{"compound": "Ag2HgSnS2Se2", "space_group": "P1, #1", "method": "HSE06", "a-axis lattice constant [Å]": 7.469, "b [Å]": 8.288, "length of lattice vector c [Å]": 11.13, "theoretical density [g/cm^3]": 5.899, "mean nearest-neighbor separation [Å]": 2.491, "average distance d_avg from Hg to the 4 nearest atoms [Å]": 2.644}
{"compound": "Nb13Au3", "space_group": "Amm2", "method": "r2SCAN", "a-axis lattice constant [Å]": 6.706, "b [Å]": 9.259, "length of lattice vector c [Å]": 9.206}
{"compound": "InGaSb2", "space_group": "Pmc2_1, #26", "method": "r2SCAN", "a-axis lattice constant [Å]": 4.463, "b [Å]": 7.751, "length of lattice vector c [Å]": 7.375, "theoretical density [g/cm^3]": 5.572, "mean nearest-neighbor separation [Å]": 2.700, "minimum interatomic distance [Å]": 2.652}
{"compound": "Ta4TiWMo10", "space_group": "Cmmm, #65", "method": "r2SCAN", "remark": "doubtful: the k-mesh, or the interpolation on it, may be too coarse", "a-axis lattice constant [Å]": 6.361, "b [Å]": 12.75, "length of lattice vector c [Å]": 6.370}
{"compound": "Ti2WGe2", "space_group": "P4/mbm, #127", "system": "Hf_Ti center, 1 in every 12 substituted", "method": "r2SCAN", "a-axis lattice constant [Å]": 6.647, "length of lattice vector c [Å]": 3.541, "mean dopant-site bond length (CN = 6) [Å]": 2.706, "per-atom volume change ΔV/V0 [%]": 1.086}
{"compound": "PdNiGe", "space_group": "P4/nmm, #129", "system": "Al_Pd center, 1 in every 8 substituted", "method": "r2SCAN", "a-axis lattice constant [Å]": 3.680, "length of lattice vector c [Å]": 6.073, "mean dopant-site bond length (CN = 13) [Å]": 2.862, "per-atom volume change ΔV/V0 [%]": 1.575}
{"compound": "Ir5Pd", "space_group": "P4/mmm", "method": "r2SCAN", "a-axis lattice constant [Å]": 2.728, "length of lattice vector c [Å]": 11.61, "theoretical density [g/cm^3]": 20.52, "mean nearest-neighbor separation [Å]": 2.699, "average distance d_avg from Pd to the 12 nearest atoms [Å]": 2.760}
{"compound": "K2TeI4", "space_group": "I4/mmm", "method": "HSE06", "a-axis lattice constant [Å]": 8.381, "length of lattice vector c [Å]": 9.270, "theoretical density [g/cm^3]": 3.639, "mean nearest-neighbor separation [Å]": 3.187, "average distance from I to the nearest atom [Å]": 2.957}
{"compound": "Ta4AlC3 MAX phase", "system": "Pb_Al center, Pb doping level: 12.5%", "method": "r2SCAN", "a-axis lattice constant [Å]": 3.132, "length of lattice vector c [Å]": 24.27, "mean dopant-site bond length (CN = 12) [Å]": 3.043, "per-atom volume change ΔV/V0 [%]": 0.797}
{"compound": "Al5B2P2As5", "space_group": "R3m, #160", "system": "Pb_Al center (site 2 of 5), 1 in every 15 substituted", "method": "r2SCAN", "a-axis lattice constant [Å]": 3.814, "length of lattice vector c [Å]": 66.59, "mean dopant-site bond length (CN = 4) [Å]": 2.695, "per-atom volume change ΔV/V0 [%]": 1.873}
{"compound": "InAl3PAs3", "space_group": "Pmm2, #25", "system": "Mg_In center, 1 in every 4 substituted", "method": "r2SCAN", "a-axis lattice constant [Å]": 4.007, "b [Å]": 4.018, "length of lattice vector c [Å]": 11.64, "mean dopant-site bond length (CN = 4) [Å]": 2.570, "per-atom volume change ΔV/V0 [%]": -0.436}
{"compound": "Ge5Si2C", "space_group": "Pm, #6", "system": "P_Ge center (site 3 of 5), 1 in every 20 substituted", "method": "r2SCAN", "a-axis lattice constant [Å]": 6.500, "b [Å]": 3.825, "length of lattice vector c [Å]": 6.528, "mean dopant-site bond length (CN = 4) [Å]": 2.187, "per-atom volume change ΔV/V0 [%]": -0.282}
{"compound": "ZnAl2O4 spinel", "system": "As_Al center, 1 in every 16 substituted", "method": "r2SCAN", "a-axis lattice constant [Å]": 8.127, "mean dopant-site bond length (CN = 6) [Å]": 2.115, "per-atom volume change ΔV/V0 [%]": 1.804}
{"compound": "A15 V3Au", "system": "Al_Au center, 1 in every 8 substituted", "method": "r2SCAN", "a-axis lattice constant [Å]": 4.831, "mean dopant-site bond length (CN = 12) [Å]": 2.634, "per-atom volume change ΔV/V0 [%]": -0.574}
{"compound": "MoSTe", "space_group": "Pnma", "system": "N substituting for S, 1 in 8", "method": "r²SCAN+D3(BJ)", "a-axis lattice constant [Å]": 13.94, "b [Å]": 3.329, "length of lattice vector c [Å]": 5.683, "mean dopant-site bond length (CN = 3) [Å]": 1.982, "per-atom volume change ΔV/V0 [%]": -0.855}
{"compound": "Y6SiTe3S2", "space_group": "C2/m", "method": "r2SCAN", "a-axis lattice constant [Å]": 7.137, "b [Å]": 12.36, "length of lattice vector c [Å]": 7.425, "theoretical density [g/cm^3]": 5.398, "mean nearest-neighbor separation [Å]": 2.873, "conventional unit-cell parameter β [deg]": 108.6}
{"compound": "Mg3V2O8", "space_group": "R-3m, #166", "system": "Nb_V center, 1 in every 4 substituted", "method": "r2SCAN", "a-axis lattice constant [Å]": 6.020, "length of lattice vector c [Å]": 13.92, "mean dopant-site bond length (CN = 4) [Å]": 1.855, "per-atom volume change ΔV/V0 [%]": 2.372}
{"compound": "Cs2CdTe2", "space_group": "Ibam", "method": "HSE06", "a-axis lattice constant [Å]": 8.035, "b [Å]": 15.48, "length of lattice vector c [Å]": 7.500, "theoretical density [g/cm^3]": 4.511, "mean nearest-neighbor separation [Å]": 3.287, "average distance d_avg from Cd to the 4 nearest atoms [Å]": 2.886}
{"compound": "Ba2AuO2I", "space_group": "R-3m, #166", "method": "r2SCAN", "a-axis lattice constant [Å]": 4.381, "length of lattice vector c [Å]": 31.24}
{"compound": "C15 TiCo2", "system": "Fe_Co center, 1 in every 16 substituted", "method": "PBEsol", "a-axis lattice constant [Å]": 6.555, "mean dopant-site bond length (CN = 6) [Å]": 2.305, "per-atom volume change ΔV/V0 [%]": 0.090}
{"compound": "Ag3AsO4", "space_group": "R3c, #161", "method": "r2SCAN", "a-axis lattice constant [Å]": 8.693, "length of lattice vector c [Å]": 10.61}
{"compound": "graphite (C)", "space_group": "P63/mmc", "system": "Be substituting for C (site 1 of 2), 1 in 48", "method": "r²SCAN+rVV10", "remark": "doubtful: the cell's symmetry or starting geometry may have kept it from a lower structure", "a-axis lattice constant [Å]": 2.475, "length of lattice vector c [Å]": 6.690, "mean dopant-site bond length (CN = 3) [Å]": 1.576, "per-atom volume change ΔV/V0 [%]": 2.536}
{"compound": "tetragonal ZnV2O4", "system": "Se_Zn center, 1 in every 4 substituted", "method": "r2SCAN", "remark": "not the ground state", "a-axis lattice constant [Å]": 5.930, "length of lattice vector c [Å]": 8.687, "mean dopant-site bond length (CN = 4) [Å]": 2.327, "per-atom volume change ΔV/V0 [%]": 3.964}
{"compound": "Pt2PdGe", "space_group": "Fmmm, #69", "method": "r2SCAN", "a-axis lattice constant [Å]": 7.705, "b [Å]": 7.802, "length of lattice vector c [Å]": 8.037}